DFT results

Task: estimate the DD-PBE0 on r2SCAN geometries result for an In atom inserted into amorphous Zr2Al2O7 (charge 0 e, most stable site in each amorphous cell, cell-averaged) (remark: not checked against measurements; a learned potential made the glass; charge or spin leaves the guest in some cells).
Answer: solution energy (against a free In atom) 0.79 eV

Q: What does PBEsol on rescaled r2SCAN geometries give for one N atom captured by the Ti monovacancy in orthorhombic TiSi2 in Cmcm, orthorhombic (N adjacent to 3 Si and 1 Ti, including the cost of creating the vacancy, NH3 as N source with H2 as by-product, elemental reservoir for the removed Ti) (remark: not checked against measurements)?
A: The solution energy (without zero-point energy) is 4.22 eV and the solution energy (with zero-point energy from r2SCAN) is 3.82 eV.

Q: What does RPBE on rescaled r2SCAN geometries give for one B atom captured by the V monovacancy in hexagonal AlV2C in P63/mmc, hexagonal (B with 3 C neighbors, incl. vacancy formation, μ_B from α-B, μ_V from elemental V) (remark: not checked against measurements)?
A: The solution energy (without zero-point energy) is 3.46 eV.

Task: estimate the optB86b-vdW on r2SCAN geometries result for Ge_N in orthorhombic MoN in Pnma, orthorhombic (remark: not checked against measurements; the perfect host can distort, which makes this less sure).
Answer: solution energy (against bulk Ge and N2) 5.12 eV

Q: What does DFT (r2SCAN) give for an Na atom inserted into amorphous Sc2O3 (q = +1, EF = Eg/2 above the VBM, average of the lowest-energy sites of all cells) (remark: not checked against measurements; a learned potential made the glass)?
A: The solution energy (against bulk Na) is -1.08 eV and the solution energy (against a free Na atom) is -2.16 eV.

Q: What does r2SCAN+rVV10 on r2SCAN geometries give for an Fe atom inserted into amorphous Si3N4 (q = +1, EF = Eg/2 above the VBM, average of the lowest-energy sites of all cells) (remark: not checked against measurements; a learned potential made the glass; the guest binds to a flaw of the glass in some cells)?
A: The solution energy (against bulk Fe) is 1.50 eV and the solution energy (against a free Fe atom) is -3.39 eV.

Q: What does r2SCAN+rVV10 on r2SCAN geometries give for an extra tungsten atom in fluorosilicate glass (SiOF) with F content of 7% (q = +3, EF = Eg/2 above the VBM, average of the lowest-energy sites of all cells) (remark: not checked against measurements; the glass is a bond-switching model)?
A: The solution energy (against bulk W) is 9.83 eV and the solution energy (against a free W atom) is 1.48 eV.

Q: What does HSE06 on r2SCAN geometries give for an Ag atom inserted into amorphous ZrSiO4 (q = -1, EF = Eg/2 above the VBM, average of the lowest-energy sites of all cells) (remark: not checked against measurements; a learned potential made the glass)?
A: The solution energy (against a free Ag atom) is 1.42 eV.

Q: What does PBEsol on r2SCAN geometries give for Y_Ru in tetragonal Al3Ru2 in I4/mmm, tetragonal (element-rich limits at μi = μi(pure element) or where a vacancy formation energy reaches zero, other compounds neglected) (remark: not checked against measurements)?
A: The solution energy (Ru-rich, Y from bulk Y) is 2.47 eV and the solution energy (Al-rich, Y from bulk Y) is 0.79 eV.